- the reaction chd* → cyclo[CH2CHCHCHCHCH]* + H* on Mo(110) precovered with 10.7 CO per nm², 1.12 nm² cell, chd: 1,3-cyclohexadiene: RPBE//rev-vdW-DF2 (remark: it binds differently on the clean surface) transition-state destabilisation relative to the clean surface, both energies referenced to the gas (positive = less stable) 4.27 eV
- the reaction chd* → cyclo[CH2CHCHCHCHCH]* + H* on Rh(111) precovered with 9.9 F per nm², 1.01 nm² cell, chd: 1,3-cyclohexadiene: rev-vdW-DF2 (remark: this method missed its lab check on clean surfaces' barriers; the clean surface's value is doubtful) transition-state destabilisation relative to the clean surface, both energies referenced to the gas (positive = less stable) -0.42 eV
- H$_{2}$O* → OH* + H* on Ru(10$\bar{1}$5) precovered with 2.2 tmm nm⁻², 1.35 nm² cell, tmm: trimethylenemethane: rev-vdW-DF2 (remark: this method missed its lab check on clean surfaces' barriers; the layer has a lower arrangement that the search missed; counts from the reactant's rearranged layer; the search may have missed a lower arrangement of the layer) transition-state destabilisation relative to the clean surface, both energies referenced to the gas (positive = less stable) 0.39 eV
- reaction Ir(hfac)(CO)2* → Ir(CO)2* + hfac* on Ir(111) precovered with 4.3 C2H5 per nm², 1.61 nm² cell, hfac: hexafluoroacetylacetonate: RPBE//rev-vdW-DF2 (remark: the barrier may be too high, as the path starts above the reactants' lowest state; the clean surface's value is doubtful) transition-state destabilisation relative to the clean surface, both energies referenced to the gas (positive = less stable) 3.55 eV